Computed values

| Crystal | Symmetry | Case | Functional | Remark | Result |
|---|---|---|---|---|---|
| aqueous cleavage of the Ge-Ge bond of Ge(OH)2-Ge on an edge of a ten-atom cage cut from germanium and capped with H, as on a (100) face (a cluster model of germanium) by OH⁻ | - | 3 extra explicit H2O, [etchant] = 1 M, associative pathway | ωB97M-V/SMD//B3LYP-D4 | this method missed its lab check; the change with temperature is unreliable; ωB97M-V's barriers for Ge and SiGe are far above those from measured etch rates | free energy of activation ΔG_act (80 °C, max. rise from reactants or any prior minimum) 87.5 kJ/mol; decadic logarithm of the Eyring–Polanyi rate per bond in s⁻¹ at 80 °C with etchant at 1 mol dm⁻³ -0.1 |
| adsorbate-free Si(100) with buckled Si-Si dimers in a p(2×2) arrangement | - | Zr atom (bonded to 4 N, and to 2 Si of the surface) of intact adsorbed Zr(NEtMe)4, surface coverage 0.42 nm⁻² | PBEsol ΔSCF on r2SCAN+rVV10 geometries | not checked against measurements; partly dissociated, with a bond stretched by over 18%; less sure, as electrons probably drifted into a level that the hole pulls down; less sure for a transition metal in a compound | core-level Zr 3d5/2 binding-energy shift (relative to Zr bonded to 4 N in gaseous Zr(NEtMe)4) 0.66 eV |
| Ge(100)-(2×1), with one H on each dimer atom | - | Mg atom (in C5H5Mg; bonded to 5 C, and to Ge of the surface) of the adsorbed product of the step Ge-H* + MgCp2 → Ge-Mg(C5H5)* + CpH, coverage 0.78 per nm² | r2SCAN+rVV10 | the product may have lower forms | Mg–C bond length 2.30 Å; distance from adsorbate Mg to the bonded surface Ge atom 2.56 Å; height above the topmost non-hydrogen atom of the adsorbate-free surface 2.5 Å |
| MoO₂(acac)2 adsorbed on Mo(110) precovered with 4.6 H per nm² | - | 1.75 nm² cell, acac: acetylacetonate | r2SCAN+rVV10//rev-vdW-DF2 | the same calculation in rev-vdW-DF2 missed its lab check on clean surfaces; an adsorbed state may be short-lived | change in adsorbate binding energy from the clean surface (positive = weakened, negative = strengthened) 0.05 eV |
| Al8SbAs7 | F-43m | Ir on Al's site, an ordered alloy, on the 16e site with 3 As + 1 Sb neighbours at a mean 2.49 Å, in the growth that favours it most, with chemical potentials relative to the elements of -1.58 eV for Ir and -0.53 eV for Al | r2SCAN with HSE06 band edges | not checked against measurements | defect formation energy at the valence band maximum (q = +2) 2.70 eV; defect formation energy at the valence band maximum (q = +1) 2.96 eV; defect formation energy at the valence band maximum (q = 0) 3.74 eV; defect formation energy at the valence band maximum (q = -1) 5.09 eV; defect formation energy at the valence band maximum (q = -2) 7.05 eV; defect formation energy at the valence band maximum (q = -3) 8.94 eV |
| GaAs | - | H at an interstitial site adjacent to N at the As position (Hᵢ–N(As)), spin state with total moment 0 μB for defect charge +1 and 1 μB for defect charge 0 | HISS + one-dimensional multiphonon theory with HSE06 coupling | such values missed their lab check badly, and real capture can be far faster | hole capture cross-section σp at 300 K via direct multiphonon emission, defect charge q = 0 before capture 1.8e-19 cm² |
| hydroxylated α-Al2O3(0001), with 15.3 bridging OH per nm² | - | Al atom (bonded to 3 C, and to O of the surface) of intact adsorbed Al(iBu)3, coverage 0.73 per nm² | r2SCAN on r2SCAN+rVV10 geometries | - | ground-state q_Bader(Al) 2.31 e; final-state Bader charge of Al, including the core-hole charge 2.33 e; Bader electrons gained by the adsorbate upon core-hole creation (overestimates the charge transfer) 0.16 |
| h-BN | - | H at an interstitial site adjacent to Mg at the B position (Hᵢ–Mg(B)), at the measured lattice, charge +1, spin 1/2, about C1 symmetry, nucleus: Mg with 4 N at 1.96 to 2.12 Å and 1 H at 2.12 Å, part of the defect, 2.0 Å from the atom with the most spin | PBEsol on HSE06 geometries | the isotropic part lacks core polarization | ²⁵Mg Fermi contact term a_iso 5.59 MHz; ²⁵Mg axial hyperfine parameter b (A∥ = a + 2b) -0.51 MHz |
| GaN | - | Zn at the Ga position adjacent to Cd at the Ga position (Zn(Ga)–Cd(Ga)), spin state with total moment 2 μB for defect charge 0 and 1 μB for defect charge -1 | HSE06 | - | offset ΔQ of the potential energy curve minima for charge states 0 and -1 1.34 amu^½ Å; largest single-atom relaxation between charge states 0 and -1 0.08 Å |
| rocksalt-structured AlN with 37.5% of its cation sites taken by Mg and 12.5% by W | - | fully relaxed, single Al₂₄Mg₁₈W₆N₄₈ SQS | r2SCAN+rVV10 | - | effective coordination number around N 5.5; mean bond length around N 2.071 Å |
| abstraction reaction TiBr₄ + GeH₃ → TiBr₃ + GeH₃Br in the gas phase | - | - | CCSD(T)//ωB97X-D3(BJ) | the same calculation in ωB97M-V missed its lab check on transition metals' reaction enthalpies | heat of reaction ΔH at 298 K -37.0 kJ/mol |
| (110) surface of CuCl | - | reaction Cu* + Cl* + iPrOH(g) → Cu(OiPr)* + HCl(g) at a top Cu atom (originally bonded to 3 Cl), periodic surface cell, 1.60 nm² in area | HSE06-D3(BJ)//r2SCAN+rVV10 | not checked against measurements; the whole slab distorted, so it may not be the real surface | reaction energy of the ligand's uptake 0.97 eV |
| rutile TiO2 with 1 Pb for Ti and 2 interstitial H in 16 formula units | - | lowest arrangement found, stress-free, space group P1, the ideal rutile cell's axes a ≤ b | LDA | not checked against measurements; the rutile cell can't hold a distortion that may lower it; undoped rutile TiO2 comes out much too soft; includes local shifts around the defects | mean Ti polar displacement along the a axis 0.000 Å; average polar displacement of Ti along b 0.024 Å; site-averaged Ti polar displacement δc 0.002 Å; polarization P from ionic displacements and formal charges 5.3 μC/cm2 |
| Hf | P63/mmc | V migration by the vacancy mechanism, on Hf's site, paired with a vacancy of Hf | optB86b-vdW on r2SCAN geometries | the same calculation in r2SCAN missed its lab check on differences between solutes | Q with thermal equilibrium vacancies 3.02 eV; Q at fixed vacancy concentration 0.70 eV |
| Li and P co-doped wurtzite GaN (8.33% and 8.33% of cation sites, respectively) | - | cell relaxed to zero stress, single Ga₄₀Li₄P₄N₄₈ SQS, lowest-energy polarization inversion path found with no imposed uniformity, 48 f.u. | PBEsol | not checked against measurements | energy barrier for polarization reversal 73.7 meV per formula unit |
| an O vacancy with added H near the interface of amorphous La2O3 on amorphous HfO2 | - | 0.5 Å into the amorphous HfO2 from interface 1 | HISS | one site in one model; a metastable level in HSE06; the glass itself may hold the carrier; the same calculation in HSE06 missed its lab check | thermodynamic transition level ε(+1/0) relative to the valence band maximum of amorphous La₂O₃ 4.92 eV; thermodynamic transition level ε(0/-1) relative to the valence band maximum of amorphous La₂O₃ 4.76 eV |
| the Σ17 (410)[001] symmetric tilt grain boundary in fcc Cu | - | pulled along its normal at 0 K with the lateral lattice held, 54-site bicrystal 3.6 Å across at its narrowest with boundaries 12 Å apart, 450 eV cutoff, strain counted from the clean bicrystal's length, tension positive | RPBE | not fully relaxed | normal stress at 15% strain 7.4 GPa |
| initially bare ZrN(100) after substitution of 9.5 N/nm² by O | - | periodic surface cell, 0.84 nm² in area | r2SCAN+rVV10 | - | work function Φ 3.61 eV; ΔΦ relative to the unmodified surface 1.33 eV |
| In-Ga-Zn oxide (amorphous, 1:4:1 metal atomic ratio) | - | O atom (bonded to 1 In and 3 Ga; to 1 In and 2 Ga without the defect; 3.20 Å from the defect) at an O vacancy holding one H (charge +1; as H on metal; the missing O was bonded to 2 Ga; nearest metals Ga at 1.8 Å, Ga at 2.4 Å, Zn at 2.7 Å, Ga at 2.9 Å and Zn at 3.0 Å) | LAK on r2SCAN geometries | such values missed their lab check; a learned potential made the glass | electric quadrupole coupling constant C_Q of the O-17 nucleus -2.52 MHz |
| In-Ga-Zn oxide (amorphous, 3:2:1 metal atomic ratio) | - | O atom (bonded to 3 In and 1 Zn; 3.44 Å from the defect) at an O vacancy with one H 2.8 Å away (charge -1; as H on metal; the missing O was bonded to 4 In; the metals nearest to the vacant site are In at 1.7 Å, In at 2.0 Å, In at 2.2 Å, In at 2.4 Å and Ga at 3.4 Å) | HSE06 on r2SCAN geometries | such values missed their lab check; a learned potential made the glass; it may ionize in a larger cell; metals trap two of the electrons, and in HSE06 such forms are almost never as stable as charge +1 | electric quadrupole coupling constant C_Q of the O-17 nucleus 2.52 MHz |
| silicon dangling bond back-bonded to three silicon atoms near the interface of HfO₂ with Si(001) | - | 0.7 Å into the Si from interface 2, the lower (001) face of Si against HfO2, total charge -1, reaction: Si-H + H in a bond of the channel → bare Si + H2 | HSE06 | one path at one site in one model; only one step of a longer route, starting from an intermediate; this method missed its lab check | forward activation energy 0.98 eV |
| reaction Ru(acac)2(CO)2* → Ru(acac)2(CO)* + CO* on Ru(0001) precovered with 5.7 NH per nm² | - | 1.59 nm² cell, acac: acetylacetonate | harmonic transition-state theory on rev-vdW-DF2 | this method missed its lab check on clean surfaces' barriers; may be too fast, as any rise to the separated fragments isn't counted | lg(k_fwd/s⁻¹) at 200 °C 9.7; lg(k_fwd/s⁻¹) at 300 °C 10.1; lg(k_fwd/s⁻¹) at 400 °C 10.4 |
| a C dangling bond (backed by three Si) with added CH3 near the interface of SiO2 on the polar faces of 4H-SiC | - | 0.9 Å into the 4H-SiC from interface 2, the C face, (000-1), of 4H-SiC against SiO2 | HISS | one site in one model; the site was built around H, so may be tight; a lower structure may be missing; its depth differs with its charge; not checked against measurements | binding energy with respect to a gas-phase CH₃ radical, positive when bound, with charge q = 0 before and after 2.38 eV; binding energy (positive if bound) relative to a free CH3 radical (Fermi level at the VBM of 4H-SiC) 2.38 eV; binding energy (positive if bound) relative to a free CH3 radical (Fermi level at mid-gap of 4H-SiC) 2.38 eV; binding energy (positive if bound) relative to a free CH3 radical (Fermi level at the CBM of 4H-SiC) 0.97 eV |
| bare WC(0001), ending in W | - | ordered monolayer of the phosphonic acid C6H7O3P (R-PO(OH)2 → RPO3H* + ½ H2, R = phenyl), packing density 3.9 molecules/nm², 2 per supercell | rev-vdW-DF2 | this kind of calculation missed its lab check; such changes were mostly too negative | work function shift relative to the uncoated surface -2.84 eV |